We ran rev-vdW-DF2//r2SCAN+rVV10 on the reaction Si(OH)(OtBu)3 → C12H27O4Si* + H* (by O-H scission, opening one of the surface's Si-O bonds; Si(OH)(OtBu)3 = tris(tert-butoxy)(hydroxy)silane) on methylated amorphous SiO2 as a model for SiOCH, with 2.8 Si–CH3 nm⁻² and 1.4 OH nm⁻² (1.45 nm² cell) (remark: r2SCAN+rVV10 missed its lab check on barriers; a lower path may exist; one patch of a glass that a learned potential made; the slab may have a lower form) and found that its transition-state energy relative to the adsorbed state is 1.46 eV and its E_TS relative to the separated reactants is 0.47 eV.

We ran rev-vdW-DF2//r2SCAN+rVV10 on the reaction BH3(g) + H* → BH2* + H2(g) (exchange with a surface group; the two bonds swap partners) at a surface Si atom on H-terminated Si(111) (1.15 nm² cell) (remark: not checked against measurements; a higher saddle may lie on the way; no saddle was found) and found that its forward reaction barrier from the adsorbed state is 0.74 eV.